ScTaO4 (P-4m2), on the lattice of AlTaO4 | GW (G₀W₀@PBE) | calculated direct band gap 4.450 eV
ZrGeO4 (I-4m2), at 6 GPa | PBE0 | calculated direct band gap 6.233 eV
NaCl-type potassium hydride | PBE0@PBE | calculated direct band gap 5.229 eV
Al₃P₂Sb (Imm2), on the lattice of Ga3P2Sb | r2SCAN0 | calculated direct band gap 2.343 eV
ZnCd₂MgO₄ (P3m1), -0.5% biaxial strain in the (11-20) plane | HSE06@PBE | calculated direct band gap 1.769 eV
ordered Ge₀.₅Si₀.₅O₂ (P2₁/c) | PBE | calculated direct band gap 2.695 eV
GaIn₂As₃ (Imm2), on the lattice of In2GaP3 | HSE06 | calculated direct band gap 1.318 eV